Relaxed structures from a DFT study of the aqueous cleavage of the Ge-O bond of GeH2(GeH3)-OH (a cluster model of germanium) by water; 3 further explicit waters

They can include metastable forms and fragments. Learned potentials proposed many of the starting structures.

The reactants' complex (2 Ge, 14 H and 5 O atoms, singlet), relaxed in B3LYP-D4 in a continuum of water:
21
pbc="F F F"
Ge 2.218 -0.055 0.826
Ge 0.529 1.112 2.143
O -1.092 1.025 1.29
O -0.07 -0.03 -2.741
O -0.984 2.025 -1.208
O -1.819 -1.581 0.921
O -0.244 -2.274 -1.196
H 3.618 0.23 1.407
H 1.974 -1.576 0.859
H 2.178 0.426 -0.637
H 0.772 2.629 2.243
H 0.328 0.505 3.549
H 0.858 0.177 -2.926
H 0.632 -2.407 -0.802
H -0.398 0.734 -2.199
H -1.062 1.678 -0.278
H -1.879 2.305 -1.453
H -2.744 -1.689 0.651
H -1.385 0.085 1.172
H -0.147 -1.461 -1.757
H -1.284 -1.858 0.133

The products' complex (2 Ge, 14 H and 5 O atoms, singlet), relaxed in B3LYP-D4 in a continuum of water:
21
pbc="F F F"
Ge -0.39 2.302 0.451
Ge -0.945 1.46 -1.769
O 2.112 -0.52 1.353
O -0.529 -0.324 -1.873
O -0.24 -1.587 2.228
O 2.072 -0.796 -1.358
O -1.88 -1.71 0.056
H 1.138 2.34 0.648
H -1.01 1.397 1.532
H -0.943 3.732 0.621
H -0.096 2.072 -2.898
H -2.449 1.585 -2.098
H 2.074 0.438 1.498
H 1.112 -0.657 -1.587
H -1.029 -0.836 -1.187
H 0.628 -1.212 1.927
H -0.028 -2.464 2.582
H 2.276 -1.696 -1.651
H 2.124 -0.624 0.366
H -1.311 -1.671 0.868
H -2.687 -1.229 0.292

An intermediate (2 Ge, 14 H and 5 O atoms, singlet), relaxed in B3LYP-D4 in a continuum of water:
21
pbc="F F F"
Ge -0.349 0.549 1.892
Ge 1.468 -0.169 0.439
O 1.055 -2.266 0.764
O 1.813 1.845 -0.286
O -1.473 -0.185 -1.791
O -1.157 -2.387 -0.575
O -0.317 2.075 -1.744
H 0.042 1.894 2.535
H -1.651 0.72 1.095
H -0.552 -0.509 2.994
H 1.324 -0.516 -1.039
H 2.878 -0.278 1.025
H 0.91 -2.507 1.694
H 1.837 2.53 0.404
H 0.985 2.035 -0.855
H -1.971 -0.306 -2.611
H -1.302 -1.477 -1.081
H -1.934 -2.498 -0.008
H 0.159 -2.398 0.287
H -0.807 1.148 -1.768
H -0.957 2.699 -1.372
